DFT results

Q: What does r2SCAN+U fit to orders give for K2NiF4-type MnSr2O4?
A: The magnon bandwidth by the fit to orders is 33 meV, the Curie-Weiss temperature by the fit to orders is -259 K, the magnon speed by the fit to orders is 12.9 km/s and the mean-field Néel temperature by the fit to orders is 197 K.